Ni5Si [#65] by r2SCAN meta-GGA => incompressibility 231 GPa
holmium orthovanadate [#141] by r²SCAN+rVV10 (remark: 4f moments left out) => magnetic moment per atom 0.00 μB per atom
LiPH2Se2 [#12] by r²SCAN+D4 => shear modulus G 7 GPa, elastic modulus 18 GPa
TaCo2Al5 [#139] by r2SCAN meta-GGA => E_form of the lowest-energy stoichiometric antisite pair 2.18 eV
CuPt-ordered Ga0.5Al0.5As [#160], (11-20) face by r2SCAN meta-GGA (remark: on (11−20), O next to Al, H to As) => DFT-r2SCAN reaction barrier for H2O dissociation from the adsorbed molecular precursor 0.59 eV, ETS(H2O dissociation, r²SCAN) -0.73 eV, DFT-r2SCAN energy of side-by-side H2O dissociation products -1.46 eV
UNi4Pt [#216] by r2SCAN meta-GGA => density ρ 14.02 g/cm3, decomposition energy ΔEd (compound minus competing phases) -51 meV atom⁻¹, cohesive energy of the solid 5.36 eV atom⁻¹, density of states at the Fermi level 0.65 per eV per atom
Sr2NbO3N [#63] by r2SCAN meta-GGA => magnetic moment per atom 0.00 μB per atom
Zn18NbW17N36 [P-6m2] by r2SCAN meta-GGA => shear modulus G 121 GPa, elastic modulus 319 GPa
BeCdSn2As4 [I-42m] by r2SCAN meta-GGA => magnetic moment per atom 0.00 μB per atom
Hf5TiN5 [C2/m], (101) surface by r2SCAN meta-GGA => surface energy per unit area 1.68 J m-2
ordered AlSb0.75As0.25 [#121], (1 0 2) face by r2SCAN meta-GGA (remark: on (102), next to Al and Sb) => DFT-r2SCAN reaction barrier for H2 dissociation starting from the free molecule and clean surface 0.8 eV, DFT-r2SCAN energy of side-by-side H2 dissociation products 0.02 eV, ETS(H2 dissociation, r²SCAN) 0.80 eV
TaMnSi [P-62m] by r2SCAN meta-GGA => incompressibility 169 GPa
BaTl8 [#139], (1 1 1) face by r²SCAN+rVV10 => surface energy per unit area 0.55 J m-2
ordered HgTe0.875S0.125 [#216] by r²SCAN+rVV10 => magnetic moment per atom 0.00 μB per atom
La2Pd5Ga3 [P-4m2] by r2SCAN meta-GGA => volume per atom 19.4 Å3/atom
Hf3Te2 [#139] by r²SCAN+rVV10 => volume per atom 24.8 Å3/atom